formula; space group; system; method; remark; net spin moment of the cell [μB]; largest spin moment on one atom [μB]
Ga2Al3N5; I4/mmm; Zn substituting for Al (site 1 of 2), 1 in 15; DFT (LDA); doubtful; 0.000; 0.000